{"compound": "CaMg₄Si₃", "space_group": "P4/mmm, #123", "method": "DFT-r2SCAN", "interband contribution to ε2 at 0.5 eV": 1.1, "interband contribution to ε2 at 0.75 eV": 0.99, "interband contribution to ε2 at 1 eV": 1.7, "interband contribution to ε2 at 1.25 eV": 3.9, "interband contribution to ε2 at 1.5 eV": 8.1, "interband contribution to ε2 at 2 eV": 14}
{"compound": "MgHfPtCu", "space_group": "F-43m, #216", "method": "DFT-r2SCAN", "interband contribution to ε2 at 0.5 eV": 70, "interband contribution to ε2 at 0.75 eV": 39, "interband contribution to ε2 at 1 eV": 31, "interband contribution to ε2 at 1.25 eV": 22, "interband contribution to ε2 at 1.5 eV": 13, "interband contribution to ε2 at 2 eV": 6.6}
{"compound": "Rb₂KFeF₆", "space_group": "Fm-3m, #225", "method": "r2SCAN+U", "EFG Vzz (Rb) [×10²¹ V/m²]": 0.00, "EFG Vzz (K) [×10²¹ V/m²]": 0.00, "EFG Vzz (Fe) [×10²¹ V/m²]": 0.00, "EFG Vzz (F) [×10²¹ V/m²]": 5.10, "EFG asymmetry parameter η at the F site": 0.00}
{"compound": "La2Rh3Sn5", "space_group": "Ibam", "method": "DFT-r2SCAN", "nearest-neighbour bond length d(Rh–Sn) [angstrom]": 2.58, "nearest-neighbour bond length d(La–Sn) [angstrom]": 3.20}
{"compound": "Tl₂BaBe₂F₈", "space_group": "R-3m, #166", "method": "DFT-HSE06", "calculated energy band gap [eV]": 6.10}
{"compound": "Ba₃Zr₂Se₇", "space_group": "I4/mmm, #139", "method": "r2SCAN+rVV10", "mean atoms-in-molecules (AIM) charge on Ba [e]": 1.52, "mean atoms-in-molecules (AIM) charge on Zr [e]": 2.05, "mean atoms-in-molecules (AIM) charge on Se [e]": -1.24}
{"compound": "Ti₄NbNi", "space_group": "P4/mmm, #123", "method": "DFT-r2SCAN", "EFG Vzz (Nb) [×10²¹ V/m²]": -0.64, "EFG asymmetry parameter η at the Nb site": 0.00, "Nb NQCC (absolute value) [MHz]": 4.96, "highest nuclear quadrupole resonance frequency of niobium [MHz]": 0.826, "EFG Vzz (Ni) [×10²¹ V/m²]": -1.14, "EFG asymmetry parameter η at the Ni site": 0.00}
{"compound": "SrYAl", "space_group": "Cmcm, #63", "method": "DFT-r2SCAN", "real permittivity ε′ at 633 nm": -1.9, "imaginary dielectric function ε2(633 nm)": 15}
{"compound": "C24H20Br2N2O4", "space_group": "P-1", "method": "r2SCAN+rVV10", "nearest-neighbour bond length d(C–H) [angstrom]": 1.08, "nearest-neighbour bond length d(C–N) [angstrom]": 1.31, "nearest-neighbour bond length d(C–O) [angstrom]": 1.35, "NN C–C separation [angstrom]": 1.36, "nearest-neighbour bond length d(C–Br) [angstrom]": 1.90}
{"compound": "Sc₁₀RuAl₃", "space_group": "P6₃/mmc, #194", "method": "DFT-r2SCAN", "density of states at the Fermi energy [per eV per atom]": 0.73}
{"compound": "TbSnGe", "space_group": "Cmcm", "method": "DFT-r2SCAN", "EFG Vzz (Sn) [×10²¹ V/m²]": -18.1, "EFG asymmetry parameter η at the Sn site": 0.16, "EFG Vzz (Ge) [×10²¹ V/m²]": -10.8, "EFG asymmetry parameter η at the Ge site": 0.60, "Ge NQCC (absolute value) [MHz]": 51.3, "highest nuclear quadrupole resonance frequency of germanium [MHz]": 8.31}
{"compound": "TlPbAs₃S₆", "space_group": "Fdd2, #43", "method": "DFT-HSE06", "calculated energy band gap [eV]": 2.44}
{"compound": "Tl2NpSnS4", "space_group": "P2/m", "method": "r2SCAN+rVV10", "5s orbital population per Sn atom (occupied states)": 1.9, "normalized first moment of the occupied Sn 5s projected density of states about the VBM [eV]": -5.39, "5p orbital population per Sn atom (occupied states)": 1.6, "3p orbital population per S atom (occupied states)": 4.5, "normalized first moment of the occupied S 3p projected density of states about the VBM [eV]": -3.17}
{"compound": "YMg2Ge2", "space_group": "I4/mmm", "method": "DFT-r2SCAN", "bulk modulus [GPa]": 68}
{"compound": "CsLi3At4", "space_group": "Pm", "method": "r2SCAN+rVV10", "mean atoms-in-molecules (AIM) charge on Cs [e]": 0.81, "mean atoms-in-molecules (AIM) charge on Li [e]": 0.89, "mean atoms-in-molecules (AIM) charge on At [e]": -0.87}
{"compound": "Sc₅NiRh₄", "space_group": "P4/mmm, #123", "method": "DFT-r2SCAN", "hyperbolic bandwidth [eV]": 0.00, "interband ε2 averaged over 800–2500 nm": 37}
{"compound": "LaCuMg₂Se₄", "space_group": "Cmcm, #63", "method": "DFT-r2SCAN", "effective mass of electrons along the crystallographic b axis [m0]": 0.40, "electron m* (∥ a) [m0]": 0.46, "electron effective mass along c [m0]": 0.48}
{"compound": "Sc₅RuRh₄", "space_group": "P4/mmm, #123", "method": "DFT-r2SCAN", "real permittivity ε′ at 633 nm": -5.5, "imaginary dielectric function ε2(633 nm)": 10}
{"compound": "LaSc₂Ag₂", "space_group": "P4/mbm, #127", "method": "DFT-r2SCAN", "mean atoms-in-molecules (AIM) charge on La [e]": 0.77, "mean atoms-in-molecules (AIM) charge on Sc [e]": 1.35, "mean atoms-in-molecules (AIM) charge on Ag [e]": -1.74}
{"compound": "Lu₂Ti₄O₁₁", "space_group": "C2/c, #15", "method": "DFT-r2SCAN", "effective mass of holes at 30° to the ab-plane normal [m0]": 3.3, "mh at 30° to [100] [m0]": 13, "hole effective mass along the b axis [m0]": 13}
{"compound": "CaMg₂Rh₂", "space_group": "P4/mbm, #127", "method": "DFT-r2SCAN", "interband contribution to ε2 at 3 eV": 10, "interband contribution to ε2 at 5 eV": 5.8}
{"compound": "Y₃AgIn₃", "space_group": "C2/m, #12", "method": "DFT-r2SCAN", "EFG Vzz (Ag) [×10²¹ V/m²]": 6.37, "EFG asymmetry parameter η at the Ag site": 0.03}
{"compound": "ordered In₀.₀₆₂₅Ga₀.₈₇₅Al₀.₀₆₂₅", "space_group": "Amm2, #38", "method": "DFT-r2SCAN", "real permittivity ε′ at 633 nm": -60, "imaginary dielectric function ε2(633 nm)": 18}
{"compound": "CsCuF₅", "space_group": "Immm, #71", "method": "DFT-r2SCAN", "effective mass of holes in the a direction [m0]": 0.20, "mh* along c [m0]": 11, "hole effective mass along the b axis [m0]": 18}